formula  system  functional  remark  result
the gas-phase reaction HfCp2(OEt)2 → HfCp2(OEt) + OEt  -  PBE0-D3(BJ)  -  d(Hf-O) to the leaving ligand in the reactant 1.952 Å; Σ(Wiberg-Mayer bond orders) to the leaving ligand 0.93; relaxed force constant of the bond that breaks 269 N/m; net charge on the dissociating ligand in the undissociated reactant from Bader analysis -0.67 e; De (frozen fragment geometries) 465 kJ/mol
adlayer of atomic N on N-terminated ε-TaN(10-11)  supercell area of 1.12 nm²  rev-vdW-DF2  the surface itself rearranges; lies above a mixture of thinner and denser layers in rev-vdW-DF2  Φ(θ = 8.0 nm⁻²) 5.49 eV; average Bader charge per adsorbate at a coverage of 8.0 nm⁻² -1.20 e; Φ(θ = 8.9 nm⁻²) 5.47 eV; average Bader charge per adsorbate at a coverage of 8.9 nm⁻² -1.18 e
the aqueous cleavage of the Ga-O bond of Ga(OH)2(H2O)-OGa(OH)2(H2O) (a cluster model of Ga2O3) by H2PO4⁻  3 further explicit waters, etchant at 1 mol/L, a path on which the metal first binds the new group  B3LYP-D4/C-PCM  this method missed its lab check; the metal has fewer neighbors than in many solids, so may react far more easily than its film; the metal may hold too few waters; ωB97M-V's barriers on metals are below measured ones; forms with a further bridge, which can be much lower, were left out  G(top) − G(bottom) at 25 °C for the two points that set the ωB97M-V barrier 26.7 kJ/mol
180° wall with an (010) wall plane in the polar o-phase (Pca2_1) of Zr0.986Si0.014O2  tetragonal order parameter not reversed, polar layers in phase, one randomly generated arrangement with 216 sites  HSE06 on r2SCAN+rVV10 geometries  not checked against measurements; a lower form on the path isn't counted  areal energy density of the domain wall 201 mJ/m²
adlayer of Me-amd on Al-terminated θ-CuAl2(001)  1.83 nm² cell, Me-amd: N,N'-dimethylacetamidinate  RPBE//rev-vdW-DF2  not checked against measurements  average formation energy per adsorbate at a coverage of 3.8 nm⁻², relative to gas-phase CH4, NH3 and H2 5.41 eV
vapor-phase exchange reaction of MoCl4 with SiH3N(CH3)2 yielding Mo(N(CH3)2)Cl3 and SiH3Cl  -  transition-state theory with Eckart tunneling on ωB97M-V//ωB97X-D3(BJ)  not checked against measurements; overstated, as the saddle lies below the reactants  common logarithm of the limiting high-pressure reaction probability per collision at 100 °C -5.3; common logarithm of the limiting high-pressure reaction probability per collision at 200 °C -5.5; common logarithm of the limiting high-pressure reaction probability per collision at 300 °C -5.6; common logarithm of the limiting high-pressure reaction probability per collision at 400 °C -5.7
hydroxylated α-cristobalite SiO2(101) (single silanols, 4.9 OH/nm²)  C atom (in C6H16MoN3; bonded to N and 3 C) of the adsorbed product of the step O-Mo(NtBu)2(NMe2)* → O-Mo(NtBu)(NMe2)(NH)* + Me2C=CH2 (earlier: Mo(NtBu)2(NMe2)2 binds at O-H and loses NMe2 as HNMe2), θ = 0.61 nm⁻²  HSE06 ΔSCF on r2SCAN+rVV10 geometries  not checked against measurements; the product may have lower forms  core-level C 1s binding-energy shift (relative to C bonded to N and 3 C in gaseous Mo(NtBu)2(NMe2)2) 0.64 eV
native cobalt oxide, modelled as wurtzite CoO(0001) with 5.7 bridging OH/nm²  MoO2Cl2 adsorbed on a full inhibitor layer of acetic acid (bound by AcOH + OH* → C2H3O2* + H2O; 5.7 per nm²), 1.40 nm² slab cell, gas phase at 10 Pa  transition-state theory on HSE06-D3(BJ)//r2SCAN+rVV10  not checked against measurements; its electronic state is in doubt; with estimated vibrations  log10(equilibrium coverage) of the molecularly adsorbed species at 400 °C, as a fraction of sites and with reactions neglected -11.2
HfO2:Cr (Pca2₁, 18.8% cation-site substitution, 4.69% of O sites vacant for charge balance)  zero stress, single Hf26Cr6O61 SQS, single domain, axis 1 ∥ long axis, axis 3 ∥ P (fluorite reference)  r2SCAN+rVV10  not checked against measurements  elastic stiffness C44 85 GPa; elastic stiffness C55 51 GPa; elastic stiffness C66 85 GPa
the reaction CH3C(O)CHC(CH2)O* → CH3C(O)CHCCH2* + O* on Al/Ir-terminated IrAl(110)  -  optB88-vdW//rev-vdW-DF2  not checked against measurements  reaction energy with each species adsorbed separately -0.06 eV
the gas-phase reaction ZnI2 → Zn + I2  -  RPBE//PBE0-D3(BJ)  not checked against measurements  ΔrH(298 K) 225.0 kJ/mol
reduced-density amorphous InGaZnO4 (ρ = 4.75 g cm⁻³)  Ga atom (neighbours O at 1.81, 1.84 and 1.85 Å; H at 1.82 Å; nearest metal Zn at 3.17 Å; 1.82 Å from the defect) with the most spin in its sphere at an O vacancy holding two H (charge +1; as H2; the missing O was bonded to 2 In, 1 Ga and 1 Zn; nearest metals Zn at 2.2 Å, Ga at 2.3 Å, In at 2.6 Å, In at 2.6 Å and Ga at 3.2 Å)  r²SCAN  not checked against measurements; a learned potential made the glass; this method's Ga and In couplings were 30 to 70% too small in two measured radicals; the isotropic part lacks core polarization; this form is never the stable one in HSE06  A_iso(⁶⁹Ga) 1449 MHz; principal hyperfine parameter Aii(⁶⁹Ga), smallest by absolute value 1380 MHz; ⁶⁹Ga hyperfine principal value (intermediate in magnitude) 1383 MHz; ⁶⁹Ga hyperfine coupling Azz (largest-magnitude principal value) 1586 MHz
trisilylamine adsorbed on Si(100)-(2×1), with one NH2 and one H on each dimer, and every NH2 on the same side of the row  adsorbed as the whole molecule, 0.85 per square nanometre  r2SCAN+rVV10  -  net Bader charge of the adsorbate -0.03 e; vacuum-level change caused by the adsorbate 0.14 eV
inward hopping of H at the Rh (111) facet  from the most stable adsorbed state of H to its most stable absorbed state at depth ≤ 2.15 Å, at 1.8 atoms/nm²  RPBE on rescaled rev-vdW-DF2 geometries  -  effective barrier for the overall process, ZPE not included 0.71 eV
amorphous TiO2 with 4.1×10¹⁴ OH/cm²  tetrakis(dimethylamido)titanium adsorbed on a full inhibitor layer of acetic acid (bound by AcOH + OH* → C2H3O2* + H2O; 4.1 per nm²), less one molecule per cell,, surface cell area 1.46 nm²  transition-state theory on rev-vdW-DF2//r2SCAN+rVV10  not checked against measurements; one patch of a glass that a learned potential made; with estimated vibrations  Arrhenius activation energy of molecular desorption at 250 °C 0.62 eV; log10 k_des (k_des in s⁻¹) for desorption of the intact molecule at 150 °C 11.4; log10 k_des (k_des in s⁻¹) for desorption of the intact molecule at 250 °C 12.8
AlN(0001), with NH2 on three in four of the top Al atoms and NH3 on the rest  (dimethylamino)trimethylsilane adsorbed, 1.00 nm² cell, gas at 10 Pa  transition-state theory on ωB97M-V//r2SCAN+rVV10  not checked against measurements; the polar slab has an unscreened field  log10(equilibrium coverage) of the molecularly adsorbed species at 250 °C, as a fraction of sites and with reactions neglected -7.6